| Formula | Space group | System | Functional | Remark | Result |
|---|---|---|---|---|---|
| amorphous multicomponent oxide with In, Ga and Zn cations in a mole ratio of 3:1:1 | - | O atom (bonded to 2 In and 1 Zn; 3.70 Å from the defect) at interstitial H (charge -1; as H on metal; nearest metals In at 1.9 Å, In at 2.0 Å, In at 2.7 Å, Zn at 2.9 Å and In at 3.2 Å) | r²SCAN | such values missed their lab check; a learned potential made the glass; usually not the lowest form at this charge; includes a lasting rearrangement of the glass | C_Q (e²qQ/h) of ¹⁷O 5.33 MHz; asymmetry parameter η of the electric field gradient tensor 0.18 |
| ZrSi2 (zirconium silicide) | Cmcm | - | RPBE + defect scattering theory | not checked against measurements; may not be converged with the cell's size | vacancy resistivity per at.% of Zr in excess of stoichiometry, dilute limit, for vacant 4c Si Wyckoff sites with closest neighbor Si at 2.39 Å 95.7 μΩ·cm |
| free-standing (010) slab of polar orthorhombic (Pca21) ZrO2 with 6 cation layers | - | bulk P along [001], H2O surface density of 2 per 27 Å² on each of the two faces | r2SCAN+rVV10 | not checked against measurements; sensitive to the arrangement of H; the k-mesh can miss a band edge | ionization energy averaged over both surfaces 7.26 eV; E_vac − E_CBM averaged over both faces 2.75 eV; calculated bandgap energy (counting any surface states) 4.50 eV |
| SiO2 | P3121 | α-quartz structure, in compression along [2-1-10], other stresses relaxed | r²SCAN | - | Si-O bond length (most elongated or least shortened bond) under a compressive strain of 20% 1.654 Å |